Simulation summary

Compound	Space group	Case	Functional	Remark	Result
(101) face of α-cristobalite SiO₂ bearing 2.4 –OSi(CH3)3 and 2.4 –OH groups per square nanometer	-	band of the umbrella of CH3 bonded to Si (3 modes per cell) at the reacting site before the step O-H* + HfCl4 → O-HfCl3* + HCl, computational cell 1.6 nm² in area	r²SCAN+rVV10	not checked against measurements; one of several forms of this termination	infrared intensity (per cell, field normal to the surface) 1.7 km/mol
amorphous In-Zn-O with In:Zn = 5:1	-	O atom (bonded to 3 In; 2.91 Å from the defect) at an O vacancy with one H 4.1 Å away (charge +1; as H on metal; the missing O was bonded to 4 In; the metals nearest to the vacant site are In at 2.2 Å, In at 2.3 Å, In at 2.5 Å, In at 2.7 Å and Zn at 2.9 Å)	HSE06 on r²SCAN geometries	such values missed their lab check; a learned potential made the glass	quadrupole coupling C_Q of ¹⁷O 6.47 MHz
HfO2	Pca21	Sc on Hf's site next to Si on Hf's site, charge 0, spin 1/2, about C1 symmetry, nucleus: Sc with 7 O at 2.03 to 2.57 Å, part of the defect, 2.57 Å from the atom with the most spin	HSE06	transition-metal guests' couplings missed their lab check; a lower, rearranged state exists; the electron may be partly the host's own	principal ⁴⁵Sc hyperfine value (smallest in size) 0.95 MHz; principal ⁴⁵Sc hyperfine value (middle in size) -2.01 MHz; principal ⁴⁵Sc hyperfine value (largest in size) -2.08 MHz; core-polarization part of the isotropic ⁴⁵Sc hyperfine coupling 0.23 MHz
TiSi₂	Cmcm	free-standing (010) nanofilm (thickness 2.93 nm), 21 atomic layers thick, terminated on each side by Si 1.99 Å above the next Ti plane before relaxation, current in the [100] direction at 300 K	RPBE on rescaled r²SCAN geometries	not checked against measurements	ballistic conductance per width 15.8 G₀/nm; ballistic conductance per cross-sectional area 0.413 ×10¹⁵ S/m²; ratio to the bulk's ballistic conductance per area 1.16; ratio to the bulk's conductivity (at the same constant relaxation time) 1.11